Calculated properties

Within PET-OMat-S (machine-learned potential), Lu2Ni8ZnAu (P-4m2, No. 115) is found to have an energy of formation of -0.4 eV per atom.

Ta2VMo5 (I4/mmm, No. 139) was studied in PET-MAD-S 1.6 (machine-learned potential), where its energy of formation equals -0.1 eV per atom.

KHfS2 (R-3m, No. 166) was studied in DFT (LDA), where its energy of formation equals -1.8 eV per atom.

GdScSn (I4/mmm, No. 139) was studied in PET-OMat-S (machine-learned potential), where its energy of formation equals -0.6 eV per atom.

Within DFT-r2SCAN, Cu3Al5 (C2/m, No. 12) is found to have an energy of formation of -0.1 eV per atom.

Within PET-OMat-S (machine-learned potential), Sc2Zr3Co2 (C2/m, No. 12) is found to have an energy of formation of -0.2 eV per atom.

Within DFT-PBEsol, Hg2Cd2S3Se (P4/mmm, No. 123) is found to have an energy of formation of -0.3 eV per atom.

ZnMnF6 (P312, No. 149) was studied in DFT-PBEsol, where its energy of formation equals -2.3 eV per atom.

Within DFT (LDA), LaMoSbO6 (P312, No. 149) (remark: doubtful: it includes the strain energy of another functional's geometry) is found to have an energy of formation of -2.5 eV per atom.

Within DFT-HSE06, Li2SnTe3 (Imm2, No. 44) is found to have an energy of formation of -0.7 eV per atom.

Within DFT (LDA), ThSi2-type YSi2 (I41/amd) (remark: doubtful: it includes the strain energy of another functional's geometry) is found to have an energy of formation of -0.6 eV per atom.

Zn6LaSc (P4/mmm, No. 123) was studied in DFT-PBEsol, where its energy of formation equals -0.2 eV per atom.

Within DFT-r2SCAN, CuAgAl2Te4 (Aem2, No. 39) is found to have an energy of formation of -0.4 eV per atom.

Na3Mg4Y (P4/mmm, No. 123) was studied in DFT-PBEsol, where its energy of formation equals 0.1 eV per atom.

SrRu2Ga5 (Immm, No. 71) was studied in PET-OMat-S (machine-learned potential), where its energy of formation equals -0.3 eV per atom.

Within SevenNet-l3i5+D3(BJ) (machine-learned potential), carbon dioxide (Pnma, No. 62) (started as Pnma) (remark: doubtful: it relaxed to a cell whose proportions differ from the given one's by over 8%) is found to have an energy of formation of -1.3 eV per atom.

BaTlO3 (Pm-3m, No. 221) was studied in DFT-PBEsol, where its energy of formation equals -1.4 eV per atom.

Within DFT-r2SCAN, magnesium orthosilicate (Cmc2_1, No. 36) is found to have an energy of formation of -2.9 eV per atom. In the lab, Mg2SiO4 (forsterite, Pnma) shows a formation enthalpy of -2178.5 kJ/mol (298 K).

CsMg2Hg2As3 (Pmmm, No. 47) was studied in DFT-r2SCAN, where its energy of formation equals -0.5 eV per atom.

MoTlOF2 (P4/mmm, No. 123) was studied in RPA@r²SCAN, where its energy of formation equals -1.6 eV per atom.

Within r²SCAN+rVV10, Ru4Zn3Sn (I4/mmm, No. 139) is found to have an energy of formation of 0.0 eV per atom.

Within r²SCAN+D3(BJ), C4H8N10O8 (P-1, No. 2) is found to have an energy of formation of -0.1 eV per atom.

SrPtH4 (Immm, No. 71) was studied in DFT-HSE06, where its energy of formation equals -0.6 eV per atom.

Within vdW-DF-cx, BaAu5Zn (I-4m2, No. 119) (remark: doubtful: it includes the strain energy of another functional's geometry) is found to have an energy of formation of -0.4 eV per atom.

Within DFT-HSE06, Sr2Cu2BiSb (P-4m2) is found to have an energy of formation of -0.6 eV per atom.

Within MACE-MPA-0 (machine-learned potential), KAu3S2 (R-3m) is found to have an energy of formation of -0.2 eV per atom.

PbLaN (P4/nmm, No. 129) was studied in SG4, where its energy of formation equals -0.7 eV per atom.

Within BEEF-vdW, Sc2IrNi2Pt (P1, No. 1) (remark: doubtful: it includes the strain energy of another functional's geometry) is found to have an energy of formation of -0.7 eV per atom.

Within DFT-HSE06, Cu4In3Bi (C2/c, No. 15) (remark: doubtful: it includes the strain energy of another functional's geometry) is found to have an energy of formation of 0.0 eV per atom.

CrMnNi6 (P4/mmm, No. 123) was studied in DFT (LDA) (remark: doubtful: it includes the strain energy of another functional's geometry), where its energy of formation equals 0.0 eV per atom.

Within DFT-r2SCAN, CrPt6P (P4/mmm, No. 123) is found to have an energy of formation of -0.1 eV per atom.

Within OFR2, PtZn3 (I4/mmm) is found to have an energy of formation of -0.4 eV per atom.